DFT results

- YB$_{3}$O$_{6}$ (yttrium metaborate) [Pbcn, orthorhombic]: r²SCAN shear modulus 65 GPa, Young's modulus 165 GPa
- CePmN$_{2}$ [R$\bar{3}$m, rhombohedral]: r²SCAN shear modulus 92 GPa, Young's modulus 226 GPa
- NiCu2Be2 [P4/mmm]: r²SCAN shear modulus 70 GPa, Young's modulus 185 GPa
- Al$_{2}$SiS$_{2}$ [R$\bar{3}$m, rhombohedral]: r²SCAN+D4 shear modulus 21 GPa, Young's modulus 53 GPa
- BaYS2 [R-3m]: r²SCAN shear modulus 42 GPa, Young's modulus 103 GPa
- ThRu$_{2}$Ge$_{2}$ [I4/mmm, tetragonal]: r²SCAN shear modulus 78 GPa, Young's modulus 202 GPa
- Ni$_{4}$GeO$_{6}$ [Pmma, orthorhombic]: r²SCAN+U shear modulus 87 GPa, Young's modulus 226 GPa
- Cs2WO4 [Pnma]: r²SCAN shear modulus 6 GPa, Young's modulus 16 GPa
- Cu2GeTeSe2 [Cc]: r²SCAN+rVV10 shear modulus 29 GPa, Young's modulus 76 GPa
- Lu$_{15}$In$_{4}$NbN$_{20}$ [R3m, rhombohedral]: r²SCAN shear modulus 132 GPa, Young's modulus 322 GPa
- NaSr$_{2}$BiTe [P4/nmm, tetragonal]: r²SCAN+rVV10 shear modulus 21 GPa, Young's modulus 52 GPa
- Mg$_{10}$Sb$_{2}$Te$_{7}$ [C2, monoclinic]: r²SCAN+rVV10 shear modulus 14 GPa, Young's modulus 37 GPa